Computed values

According to PBEsol, the Zr-Mn-Pd compound Zr3MnPd4 (P4/mmm) has a density ρ of 9.502 g/cc, an average distance from each atom to its closest neighbor of 2.763 Å, an a-axis length of 3.330 Å, a c of 11.89 Å and a mean first-shell distance ⟨R⟩ for the Zr site of 2.923 Å.
According to PBEsol, B6Bi (R-3m) has a density ρ of 6.111 g/cc, an average distance from each atom to its closest neighbor of 1.818 Å, an a-axis length of 6.547 Å, a c of 12.03 Å and a mean bond length between the Bi site and its 3 nearest neighbours of 2.227 Å.
According to PBEsol, TiSi2 (titanium disilicide) (Cmmm) has a density ρ of 4.018 g/cc, an average distance from each atom to its closest neighbor of 2.475 Å, an a-axis length of 3.527 Å, a b-axis lattice constant of 13.99 Å, a c of 3.485 Å and a mean bond length between the Si site and its 12 nearest neighbours of 2.797 Å. Experiment gives TiSi2 (C54, Fddd) a density of 4.04 g/cm³.
According to PBEsol, the Fe-Co-Al compound FeCo2Al3 (I4/mmm) (ordering with I4/mmm symmetry, 56% of pairs unlike) has a density ρ of 6.237 g/cc, an average distance from each atom to its closest neighbor of 2.442 Å, an a-axis length of 3.996 Å and a c of 16.98 Å.